Rb2GeSe3 (C2/m) by r2SCAN => ρ_calc 3.81 g cm⁻³, formation energy with respect to competing phases -24 meV per atom, E_coh per atom 3.19 eV per atom
cubic Pd7Ag (Fm-3m) by r2SCAN => ρ_calc 11.63 g cm⁻³, formation energy with respect to competing phases 3 meV per atom, E_coh per atom 3.96 eV per atom, DOS at EF 1.14 per eV per atom
WRu3 (P-6m2) by r2SCAN => ρ_calc 14.31 g cm⁻³, formation energy with respect to competing phases 131 meV per atom, E_coh per atom 6.63 eV per atom, DOS at EF 0.98 per eV per atom
monoclinic GdIBr2 (C2/m) by rev-vdW-DF2 => ρ_calc 4.82 g cm⁻³, formation energy with respect to competing phases 20 meV per atom
orthorhombic Pd4PbGeAs2 (Imm2) by r²SCAN+rVV10 => ρ_calc 9.89 g cm⁻³, formation energy with respect to competing phases 54 meV per atom, E_coh per atom 4.25 eV per atom, DOS at EF 0.37 per eV per atom
D0a NbNi3 by r2SCAN => ρ_calc 9.28 g cm⁻³, formation energy with respect to competing phases -79 meV per atom, E_coh per atom 5.38 eV per atom, DOS at EF 0.63 per eV per atom
orthorhombic Y2Cu3Si (Pmm2) by r2SCAN => ρ_calc 5.97 g cm⁻³, formation energy with respect to competing phases 47 meV per atom, E_coh per atom 4.54 eV per atom, DOS at EF 0.58 per eV per atom
tetragonal Mg4Hg3Ga (P4/mmm) by r2SCAN => ρ_calc 7.93 g cm⁻³, formation energy with respect to competing phases 17 meV per atom, E_coh per atom 1.58 eV per atom, DOS at EF 0.30 per eV per atom
tetragonal ordered Mg0.5Zn0.5Se (I-42d) by r2SCAN => ρ_calc 4.20 g cm⁻³, formation energy with respect to competing phases 14 meV per atom, E_coh per atom 3.21 eV per atom
orthorhombic NaAuSn (Pnma) by r2SCAN => ρ_calc 8.03 g cm⁻³, formation energy with respect to competing phases -36 meV per atom, E_coh per atom 2.97 eV per atom, DOS at EF 0.23 per eV per atom
monoclinic Co23Rh24CdAs24 (Pm) by r2SCAN => ρ_calc 10.10 g cm⁻³, formation energy with respect to competing phases 142 meV per atom, E_coh per atom 4.52 eV per atom, DOS at EF 0.52 per eV per atom
AgMg2AlSe4 (I-42m) by r²SCAN+rVV10 => ρ_calc 4.12 g cm⁻³, formation energy with respect to competing phases 10 meV per atom, E_coh per atom 3.75 eV per atom
tetragonal Ba2Ca2As2O (I4/mmm) by r²SCAN+rVV10 => ρ_calc 4.65 g cm⁻³, formation energy with respect to competing phases -70 meV per atom, E_coh per atom 4.55 eV per atom
alpha-cesium perrhenate (I4_1/amd) by r²SCAN+rVV10 => ρ_calc 5.16 g cm⁻³, formation energy with respect to competing phases 16 meV per atom, E_coh per atom 5.41 eV per atom; vs experiment: CsReO4 (orthorhombic H0_4, Pnma): density 4.99 g/cm³
rock salt tin arsenide by r2SCAN => ρ_calc 6.77 g cm⁻³, E_coh per atom 3.11 eV per atom, DOS at EF 0.307 per eV per atom
PrRhI (P-3m1) by r²SCAN+rVV10 => ρ_calc 6.67 g cm⁻³, formation energy with respect to competing phases -14 meV per atom, DOS at EF 0.13 per eV per atom
orthorhombic MgZn2Se2S (Cmc2_1) by r²SCAN+rVV10 => ρ_calc 4.24 g cm⁻³, formation energy with respect to competing phases 39 meV per atom, E_coh per atom 3.36 eV per atom
triclinic BiZrO4 (P-1) by r²SCAN+rVV10 => ρ_calc 7.73 g cm⁻³, formation energy with respect to competing phases 45 meV per atom, E_coh per atom 5.76 eV per atom
La2Al2Ge (Cmcm) by r2SCAN => ρ_calc 5.19 g cm⁻³, formation energy with respect to competing phases 2 meV per atom, E_coh per atom 4.51 eV per atom, DOS at EF 0.40 per eV per atom
orthorhombic Hf3Ni4Si4 (Immm) by r2SCAN => ρ_calc 9.65 g cm⁻³, formation energy with respect to competing phases -25 meV per atom, E_coh per atom 6.01 eV per atom, DOS at EF 0.22 per eV per atom
P4O9 (R-3c) by r²SCAN+rVV10 => ρ_calc 2.79 g cm⁻³, formation energy with respect to competing phases 48 meV per atom, E_coh per atom 5.11 eV per atom
tetragonal Ba2InO3I (P4/nmm) by r2SCAN => ρ_calc 5.96 g cm⁻³, formation energy with respect to competing phases -1 meV per atom, E_coh per atom 4.70 eV per atom
tetragonal HfCoGa5 (P4/mmm) by r2SCAN => ρ_calc 8.88 g cm⁻³, formation energy with respect to competing phases -20 meV per atom, E_coh per atom 3.96 eV per atom, DOS at EF 0.32 per eV per atom
tetragonal TaNbSe (P4/nmm) by r²SCAN+rVV10 => ρ_calc 10.38 g cm⁻³, formation energy with respect to competing phases -11 meV per atom, E_coh per atom 6.56 eV per atom, DOS at EF 0.57 per eV per atom